With rev-vdW-DF2//r²SCAN+rVV10, we obtain for the reaction Y(OCH3)* + 2 F* → Y vacancy + YF2(OCH3)(g) at a top Y atom (originally bonded to 3 O and 3 F) on fluorinated bixbyite Y2O3(111), with 3.1 F per nm² (1.94 nm² cell) (remark: not checked against measurements) a ΔE$_{des}$ of the etch product of 7.89 eV.
Calculations on the reaction Al(OiPr)* + 2 F* → Al vacancy + AlF2(OiPr)(g) at a top Al atom (originally bonded to 6 F) on α-AlF$_3$(01$\bar{1}$2) at the hexacoordinated surface site (1.92 nm² surface cell) with HSE06-D3(BJ)//r²SCAN+rVV10 (remark: not checked against measurements) yield a ΔE$_{des}$ of the etch product of 5.78 eV.
Calculations on the reaction Zr(OCH3)2* + 2 F* → ZrF2(OCH3)2(g) at the added Zr atom (originally bonded to 6 F) on (100) surface of β-ZrF$_4$ with one ZrF$_4$ unit added (1.54 nm² surface cell) with RPBE//r²SCAN+rVV10 (remark: not checked against measurements) yield a ΔE$_{des}$ of the etch product of -0.03 eV.
With ωB97M-V//r²SCAN+rVV10, we obtain for the reaction Zr(CH3COO)* + 3 F* → Zr vacancy + ZrF3(CH3COO)(g) at a top Zr atom (originally bonded to 6 F; already out on the surface, 6.4 Å from its lattice site) on F-covered monoclinic ZrO$_2$($\bar{1}$11), 18.0 F atoms/nm² (1.33 nm² cell of a rebuilt version of the surface) (remark: not checked against measurements; the surface has many rebuilt forms, and lower ones may exist; the surface is metastable, as it has a lower form) a ΔE$_{des}$ of the etch product of 3.27 eV.